{"formula": "HSbSe2", "sg": "C2/m, no. 12", "xc": "r²SCAN+D3(BJ)", "formation energy [eV/atom]": -0.17}
{"formula": "Na2HgSnS2Te2", "sg": "Fmm2, no. 42", "xc": "r2SCAN", "formation energy [eV/atom]": -0.63}